Simulation summary

1. monoclinic ZrO2 [P21/c], F on O's site next to Mg on Zr's site, charge 0, spin 1/2, on the O site with 3 Zr at a mean 2.09 Å, about C1 symmetry, nucleus: Zr with 7 O at 2.05 to 2.25 Å, 2.25 Å from the atom with the most spin: r²SCAN on HSE06 geometries (remark: this charge is never the stable one; the isotropic part lacks core polarization; in a test radical the isotropic part was over 25% off the all-electron value) axial hyperfine parameter b of ⁹¹Zr (defined by A∥ = a + 2b) 0.36 MHz